Calculated properties

[G0W0 from HSE06] cotunnite-type manganese(II) fluoride: smallest same-spin direct gap from G0W0 on top of HSE06 = 7.65 eV, exchange splitting of the conduction band minimum from G0W0 on top of HSE06 = 0.00 eV, HSE06+G0W0 band gap = 7.65 eV, VBM exchange splitting ΔEex (G₀W₀/HSE06) = 0.00 eV; vs experimental value: MnF2 (phase not stated): band gap 9.9 eV (polymorph uncertain)
[G0W0 from HSE06] triclinic FeNbF₆ [P1̄, triclinic]: smallest same-spin direct gap from G0W0 on top of HSE06 = 4.56 eV, exchange splitting of the conduction band minimum from G0W0 on top of HSE06 = 0.43 eV, HSE06+G0W0 band gap = 4.43 eV, VBM exchange splitting ΔEex (G₀W₀/HSE06) = 2.68 eV
[G0W0 from HSE06] orthorhombic sodium iron trifluoride [Cmcm, orthorhombic]: smallest same-spin direct gap from G0W0 on top of HSE06 = 6.23 eV, exchange splitting of the conduction band minimum from G0W0 on top of HSE06 = 0.00 eV, HSE06+G0W0 band gap = 5.89 eV, VBM exchange splitting ΔEex (G₀W₀/HSE06) = 0.00 eV
[G0W0 from HSE06] alpha-manganese dioxide: smallest same-spin direct gap from G0W0 on top of HSE06 = 3.31 eV, exchange splitting of the conduction band minimum from G0W0 on top of HSE06 = 0.00 eV, HSE06+G0W0 band gap = 3.26 eV, VBM exchange splitting ΔEex (G₀W₀/HSE06) = 0.00 eV; vs experimental value: band gap 1.3 eV (α)